First-principles data

According to PBEsol, Cu$_2$Ba [P6/mmm] has a Debye temperature from elastic constants of 211.9 K.
At the HSE06 level, AlCo$_2$Ta [Fm$\bar{3}$m] (-2.25% axial strain along [110] at fixed cross-section) (remark: without LO-TO splitting) shows a highest-frequency Γ mode without LO–TO splitting of 344 cm-1.
According to BLYP, Ba$_3$GeO$_5$ [P$\bar{4}$3m] has an effective mass of electrons of 0.42 m₀.
At the PBEsol level, CuYLaGe [Amm2] shows an intrinsic resistivity at 300 K of 99.6 micro-ohm cm.
According to PBEsol, AuSb [Fm$\bar{3}$m] has an average volume per atom of 22.6 Å^3/atom.
At the SevenNet-0 (machine-learned potential) level, LiCu2BiS4 [I-42m] shows an average volume per atom of 21.4 Å^3/atom.
At the r2SCAN level, Co$_3$CrTa$_2$ [R$\bar{3}$m] (remark: doubtful: the cells may be in different spin or electronic states, so their differences needn't come from the stated change) shows a highest zone-center phonon frequency of the computed cell of 351.6 cm-1.
At the LDA level, AlInLi$_2$S$_4$ [I$\bar{4}$] shows a formation energy of -1.21 eV per atom.
At the PBEsol level, Ag2HgHfSTe3 [Cm] shows a Debye temperature from elastic constants of 119.4 K.
According to AM05, Bi$_2$O$_2$S [Pnnm] (P = 12 GPa) has an average volume per atom of 15.7 Å^3/atom.
According to PBEsol, ordered In$_{0.5}$Al$_{0.5}$N [P$\bar{4}$m2] (P = 1.5 GPa) has a theoretical VBM–CBM gap of 1.13 eV. In experiments on In0.5Al0.5N (alloy, wurtzite, P63mc), the optical gap is 2.56 eV (film, sputtered on sapphire, degenerate n-type 10^20-10^21 cm-3, Burstein-Moss shifted).
According to MACE-MPA-0 (machine-learned potential), Hf$_3$MgO$_4$ [Pm$\bar{3}$m] has a frequency of the lowest Γ-point optical mode (negative values denote imaginary frequencies) of -87.14 cm-1.
At the PBEsol level, Cu2CdSiS3Se [Cm] (remark: without LO-TO splitting) shows a highest-frequency Γ mode without LO–TO splitting of 488 cm-1.
According to r2SCAN, MgBaSe$_2$O$_6$ [R$\bar{3}$] has a formation energy of -1.90 eV per atom.
According to PET-OMat-S (machine-learned potential), SnB$_2$TiS$_6$ [R$\bar{3}$] (+1% (0001) biaxial strain) has a frequency of the lowest Γ-point optical mode (negative values denote imaginary frequencies) of 39.27 cm-1.
At the r2SCAN level, TiNbGa6 [P4/mmm] shows a density of states N(E) averaged over approximately E$_F$ ± 0.2 eV of 0.212 states/eV per atom.
According to PET-OMAD-S (machine-learned potential), Rb2ZnSiTe4 [I-42m] (remark: without LO-TO splitting) has a highest-frequency Γ mode without LO–TO splitting of 346 cm-1.
According to optPBE-vdW, Ba$_2$NaKBr$_6$ [R3] (+1.5% (0001) biaxial strain) has a theoretical min. direct gap of 4.305 eV.
According to HSE06, Sr$_4$Sb$_2$O [I4mm] (ε_[001] = +1%, uniaxial) has a theoretical min. direct gap of 1.666 eV.
According to HSE06, HgCdSeTe [P$\bar{6}$m2] (remark: doubtful: it includes the strain energy of another functional's geometry) has a formation energy of -0.37 eV per atom.
According to BEEF-vdW, CsRbK2I4 [P2/m] has a theoretical min. direct gap of 3.825 eV.
At the PBEsol level, CuIn3As2Se2 [P-4m2] shows an average volume per atom of 26.1 Å^3/atom.
At the r2SCAN level, ZnPd$_3$ [Pm$\bar{3}$m] (-0.75% (001) biaxial strain) shows an average volume per atom of 14.5 Å^3/atom.
According to PET-OMat-S (machine-learned potential), VW [Fd-3m] (-0.75% biaxial strain in the (111) plane) (remark: without LO-TO splitting) has a highest-frequency Γ mode without LO–TO splitting of 285 cm-1.
At the PBEsol level, YAuZnAl2 [I4mm] shows an average volume per atom of 18.6 Å^3/atom.
At the r2SCAN level, Co$_2$ScBSi [Fmm2] shows a cell parameter a of 5.113 Å, a unit cell dimension b of 5.115 Å, a cell length c of 8.871 Å, a ρ$_{calc}$ of 5.775 g cm⁻³, a mean NN distance of 2.215 Å and a mean separation ⟨d⟩ between boron and its 5 closest neighbors of 2.079 Å.
At the CAM-B3LYP level, B$_2$PSb [R3m] (P = 12 GPa) shows a theoretical min. direct gap of 5.429 eV.
According to PET-OMAD-S (machine-learned potential), Al$_3$GaPAs$_3$ [Pm] has a formation energy of -0.43 eV per atom.
At the r2SCAN+rVV10 level, AlGa$_2$InSb$_4$ [Cm] shows a theoretical VBM–CBM gap of 0.55 eV.
According to HSE06, InGa2AlAs4 [Pmm2] (+0.8% biaxial strain in the (100) plane) (remark: without LO-TO splitting) has a highest-frequency Γ mode without LO–TO splitting of 372 cm-1.
According to r2SCAN, Ti8ZnPt3 [C2/m] has a mean separation ⟨d⟩ between platinum and its 8 closest neighbors of 2.729 Å and a mean separation ⟨d⟩ between zinc and its 8 closest neighbors of 2.723 Å.
According to PBEsol, ZnIn4Sb4S [R3m] has a frequency of the lowest Γ-point optical mode (negative values denote imaginary frequencies) of 20.54 cm-1.